| Formula | Space group | Case | Method | EA [eV] | experiment |
|---|---|---|---|---|---|
| GaN | - | slab cut parallel to the (001) plane, about 8 Å thick, with aluminum in place of the outermost gallium | RPBE | 2.4 | - |
| ordered ScTa0.5Nb0.5O4(001) surface | Immm, #71 | 6.8 Å slab | GGA-PBEsol | 4.0 | - |
| N2SrZn2(11-20) surface | P-3m1, #164 | 7.1 Å slab | DFT-LDA | 3.4 | - |
| ordered In0.5Ga0.5P0.5Sb0.5(11-20) surface | P3m1, #156 | 4.2 Å slab | GGA-PBEsol | 3.9 | - |
| SnGe | P21/m | (010) surface, 4.4 Å film, hydrogen-capped | DFT-LDA | 3.6 | - |
| AlGaInSb3(11-20) surface | P3m1, #156 | 6.7 Å slab | GGA-PBEsol | 4.7 | - |
| ferroelectric LiO3Ta(11-20) surface | R3c, #161 | 5.1 Å slab | GGA-PBE | 2.4 | - |
| CrBr2Cl | - | sheet | PW91 | 4.9 | - |
| chalcopyrite CuGaSe2(110) surface | I-42d, #122 | 13.8 Å slab | GGA-PBE | 4.2 | CuGaSe2 (I-42d): electron affinity = 4 eV |
| zinc-blende AsGa(110) surface | F-43m, #216 | 6.0 Å slab | PBEsol+D3(BJ) | 4.7 | electron affinity = 4.05 eV (single crystal, (110) face, cleaved surface) |
| ordered SnS0.5Se0.5(100) surface | Pmn2_1, #31 | 6.2 Å slab | DFT-LDA | 4.6 | - |
| PtSe2 | - | two-dimensional (2D) nanosheet | GGA-PBE | 4.3 | - |
| Si5Sn(010) surface | Imm2, #44 | 17.8 Å layer with hydrogen surface passivation | HSE06@PBE | 3.5 | - |
| AlN | F-43m | (110) surface, 6.2 Å film | WC | 3.3 | AlN (wurtzite, P63mc): electron affinity = 1.9 eV (298 K) |
| SnPtSe4 | C2/m | sheet, 2 layers | rSCAN | 5.0 | - |
| ordered Ga0.6Al0.4As(11-20) surface | R3m, #160 | 6.0 Å slab | GGA-PBEsol | 5.0 | - |
| MgSnN2 | R3m | (11-20) surface, 6.8 Å film | GGA-PBEsol | 4.7 | - |
| CdI2 | - | two-dimensional (2D) nanosheet, biaxially strained in-plane by +1% | r2SCAN meta-GGA | 3.7 | - |
| CSi3(100) surface | Pmn2_1, #31 | 6.7 Å slab | r2SCAN meta-GGA | 4.6 | - |
| H2O6P2Zr | P-3m1, #164 | two-dimensional (2D) nanosheet, 2-layer | PBE+D3(BJ) | 2.2 | - |
| MgO | Fm-3m | (001) surface, 10.5 Å film | PBE+D3(BJ) | 1.6 | MgO (rocksalt, Fm-3m): electron affinity = 0.85 eV (300 K) |
| chalcopyrite AgInSe2 | I-42d | (110) surface, 13.1 Å film | MS2 | 4.7 | - |
| ordered Hf0.5Zr0.5Se0.5S2.5 | - | two-dimensional (2D) nanosheet | GGA-PBE | 4.8 | - |
| Cu2GaO4Sc(11-20) surface | P-3m1, #164 | 6.2 Å slab | r2SCAN meta-GGA | 3.2 | - |